We ran DFT (r2SCAN) on ordered Mg0.2Cd0.2Zn0.6S (R3m, #160) (-2% (0001) biaxial strain) and found that its strain energy Es is 7.085 meV atom⁻¹ and its average in-plane normal stress (+ tensile, − compressive) is -2.731 GPa.

We ran optB86b-vdW on Y3AlO (Pm-3m, #221) and found that its density of states within about 0.2 eV of the Fermi energy is 0.575 states/eV per atom.

We ran HLE17 on YK2BiSeS3 (Pm, #6) (remark: doubtful) and found that its orientationally averaged effective hole mass (harmonic average) is 0.800 mₑ.

We ran r2SCAN0 on ordered Cd0.75Hg0.25S (R3m, #160) and found that its calculated energy gap is 2.34 eV.

We ran mBEEF on InCu2Sn4 (R-3m, #166) and found that its density of states within about 0.2 eV of the Fermi energy is 0.374 states/eV per atom.

When Mg2CdSn2Te5 (R3m) is calculated with HISS, the volume is 37.8 Å^3/atom.

When LiPtH (P4/mmm, #123) is calculated with BEEF-vdW, the basal-plane ρλ is 15.00 10⁻¹⁶ Ω m², the ρλ figure of merit for c-axis transport is 16.26 10⁻¹⁶ Ω m², the VRH Poisson's ratio is 0.301, the longitudinal wave velocity of the polycrystalline aggregate is 3.784 km/s, the polycrystalline transverse sound velocity is 2.019 km/s and the Debye temperature ΘD from the average sound velocity is 307.6 K.

When VWNbRu (F-43m, #216) is calculated with DFT (r2SCAN), the compression modulus is 255 GPa.